Compound & Symmetry & Case & Theory & Conduction band minimum below the vacuum level [eV] & expt. \\
\hline
GaS & R-3m & sheet, 2 layers & LDA & 4.08 & - \\
InGaAlAs3 & - & film with its surfaces parallel to the (100) planes, film thickness ca. 8 Å, Miller indices {100} in the underlying tetragonal lattice, Sb substitution at the outermost As positions & HSE06@PBE & 3.72 & - \\
WZ indium arsenide & - & (11-20)-oriented surface, 10.7 Å thin film & r2SCAN & 4.11 & InAs (zincblende, F-43m): electron affinity 4.9 eV (298 K) \\
Li2SiO3 & Cmc21 & (110) surface, 13.7 Å film & PBE+D3(BJ) & 2.34 & - \\